Simulation summary

Task: estimate the ωB97M-V/SMD//B3LYP-D4 result for Si-N bond breaking by acid hydrolysis (H3O⁺ in water, Si3N4 cluster model SiF3-N(SiH3)2) (plus 6 explicit H2O, etchant conc. 1 M, proceeding associatively) (remark: this method missed its lab check; probably too high, as the hydronium must stay beside the bond).
Answer: electronic energy of INT3 (adduct) relative to the separated reactants -60.5 kJ/mol, ΔE_el(separated reactants → TS4, Si–N scission) -43.9 kJ/mol and electronic energy change from the isolated reactants to the product complex -78.0 kJ/mol

Task: estimate the ωB97M-V/SMD//B3LYP-D4 with 12 explicit outer waters result for the aqueous equilibrium [Mo(OH)4(H2O)2] + C2H4O2 ⇌ [Mo(C2H3O2)(OH)3(H2O)2] + H2O (ligand, in any protonation state: acetate) (remark: not checked against measurements, and ωB97M-V/SMD's mean absolute error on binding constants is 2.5 log units).
Answer: log_10 K (25 °C) 2.5 and standard free energy of reaction (ΔG°_r, 25 °C) -14.0 kJ/mol

Task: estimate the r2SCAN+rVV10 result for the band of the symmetric N-H stretch of NH2 bonded to Hf (3 modes per cell) at the reacting site before the step N-H* + N-Hf(NH2)3* → (N)2Hf(NH2)2* + NH3 (earlier: HfCl4 binds at N-H and loses Cl as HCl, then NH3 replaces the grafted group's Cl with NH2, releasing HCl (three times)) on (0001) face of beta-Si3N4 carrying 6.0 NH2 sites and 6.0 NH sites per nm² (simulation cell of 1.5 nm²).
Answer: mean bond distance of the stretching bonds 1.014 Å and longitudinal interatomic force constant (Cartesian IFC) of the bond 41.3 eV/Å²

Task: estimate the RPBE//rev-vdW-DF2 result for HCHO adsorbed on Rh(111) precovered with 2.5 Me-amd per nm² (1.57 nm² cell, Me-amd: N,N'-dimethylacetamidinate) (remark: the same calculation in rev-vdW-DF2 missed its lab check on clean surfaces).
Answer: ΔE_ads (negative for stable adsorption) -0.21 eV

Task: estimate the r2SCAN+rVV10//rev-vdW-DF2 result for the reaction Co(tmeda)Cl* → Co(tmeda)* + Cl* on Co/Si-terminated CoSi2(110) (tmeda: tetramethylethylenediamine) (remark: the same calculation in rev-vdW-DF2 missed its lab check; only an estimate, as no saddle converged; the top lies below the separated reactants or products).
Answer: intrinsic activation energy of the surface step, from the adsorbed reactant -0.20 eV

Task: estimate the r2SCAN ΔSCF on r2SCAN+rVV10 geometries result for a surface Ga atom (bonded to 2 As, and to O of the adsorbate; 0.5 Å below the adsorbate-free surface's top heavy atom) beside reacted H2O2 (split into H2O (on Ga) and O (on As and Ga)) on bare GaAs(110) (coverage 0.74 per nm²) (remark: its lab check passed, but had no case like this; its calibration, in a metal, may not carry over; other products may be lower).
Answer: Ga 2p3/2 core-level binding energy (CLBE, from the surface's pre-adsorption vacuum level, aligned to one measured peak) 1122.31 eV

Q: What does PW6B95-D3(BJ)//ωB97X-D3(BJ) give for the prereaction complex for gas-phase formation of Co(NH2)2Cl2 from CoCl2 and N2H4 by oxidative addition (OA) (spin multiplicity 4) (remark: not checked against measurements)?
A: The 298 K enthalpy referenced to the isolated reactants is -118.7 kJ/mol.

Task: estimate the r2SCAN+rVV10 result for the removal of one surface atom as ZrCl(g) on Cl-covered ZrN(100) at a coverage of 9.5 Cl atoms/nm², starting from the clean surface (cell area 0.84 nm²) (remark: not checked against measurements; an upper bound).
Answer: energy of removal at the most favourable site found, using surface ligands where any are needed 7.74 eV

Q: What does DFT (PBEsol) give for In-doped m-ZrO2 (P21/c), 6.25 cat% In, with 1.56% compensating O vacancies (polar-phase (001) in-plane lattice, ε_∥ = 0%, this phase in its lowest-energy epitaxial orientation, single quasirandom Zr30In2O63 supercell) (remark: not checked against measurements)?
A: The total energy difference with respect to the Pca2_1 ferroelectric film is -42.9 meV per formula unit.

Q: What does r2SCAN meta-GGA give for an In atom (bonded to 6 O; 3.71 Å from the defect) at interstitial H (charge -1; as H on metal; nearest metals In at 1.8 Å, Ga at 1.9 Å, Ga at 2.3 Å, In at 2.6 Å and Ga at 3.7 Å) in non-crystalline In–Ga–Zn oxide with [In]:[Ga]:[Zn] = 3:2:1 (remark: such values missed their lab check, which had only other elements; a learned potential made the glass; usually not the lowest form at this charge; includes a lasting rearrangement of the glass; the sign means little, as η is near 1)?
A: The ¹¹⁵In NQCC (C_Q) is -226 MHz and the EFG asymmetry parameter η is 0.93.

Task: estimate the r2SCAN+rVV10 result for an otherwise clean Ru(10-10) slab with adsorbed Hf(N(CH3)2)4 (associative (non-dissociative) adsorption at 1.09 nm⁻²).
Answer: deformation energy of the surface 0.29 eV, molecular deformation energy on adsorption 2.47 eV, interaction energy between the deformed adsorbate and the deformed surface -7.47 eV and nonlocal dispersion contribution to the adsorption energy -1.52 eV

Q: What does HSE06 on r2SCAN geometries give for a Ga atom (bonded to 5 O; 3.85 Å from the defect) at an O vacancy (charge 0; the missing O was bonded to 2 Ga; nearest metals Ga at 1.7 Å, Ga at 1.7 Å, Zn at 2.7 Å, Ga at 2.9 Å and Zn at 3.1 Å) in non-crystalline In–Ga–Zn oxide with [In]:[Ga]:[Zn] = 1:4:1 (remark: such values missed their lab check; a learned potential made the glass)?
A: The C_Q(⁷¹Ga) is 18.9 MHz.

Task: estimate the HISS result for a near-interfacial (V_O + N) defect in the a-Al2O3/bixbyite In2O3(001) heterostructure (within non-crystalline Al2O3, 0.1 Å from interface no. 1) (remark: one site in one model; includes a wider rearrangement of the stack; the defect moves or rebonds away from this site; not checked against measurements).
Answer: nitrogen binding energy (positive when bound, relative to the free atom) for a charge-conserving reaction at q = +1 3.39 eV

Q: What does ωB97M-V//r2SCAN+rVV10 give for the reaction GaCl3(g) + H* → GaCl2* + HCl(g) (exchange with a surface group; the two bonds swap partners) at a surface Ge atom on H-covered Ge(111) (surface supercell of 1.25 nm²) (remark: not checked against measurements)?
A: The adsorption energy before reaction, E(adsorbed) − E(separated) is -0.61 eV, the reaction energy from separated reactants to separated products is 0.03 eV, the reaction energy to the adsorbed product state, referenced to the separated reactants, before desorption is -0.27 eV and the energy cost of desorbing the gaseous product from the surface is 0.29 eV.

Q: What does r2SCAN+rVV10 with HSE06 band edges give for manganese substituting for cadmium in cadmoselite (CdSe) (under the most favourable growth conditions for the dopant, Δμ_Mn = -0.54 eV and Δμ_Cd = 0 eV relative to the elemental phases) (remark: the defect may not keep this charge in a larger cell; not checked against measurements)?
A: The formation energy in the +2 charge state with the Fermi level at the valence band maximum is 0.69 eV and the formation energy in the +1 charge state with the Fermi level at the valence band maximum is 0.24 eV.

Task: estimate the DD-PBE0 on HSE06 geometries result for the chlorine–iron complex (Cl(O)–Fe(Ga)) in β-Ga2O3 (space group C2/m) (charge +1, spin 5/2, on the O site with 3 Ga at a mean 1.91 Å and the Ga site with 6 O at a mean 2.00 Å, about C1 symmetry, nucleus: O with 2 Ga at 1.84 to 1.95 Å and 1 Fe at 1.95 Å, 1.95 Å from the atom with the most spin).
Answer: ¹⁷O isotropic hyperfine coupling constant -14.7 MHz, uniaxial hyperfine constant b of the oxygen-17 nucleus (A∥ = a + 2b) -2.75 MHz, quadrupolar coupling constant χ of oxygen-17 4.51 MHz and Voronoi spin population of the atom 0.145 electrons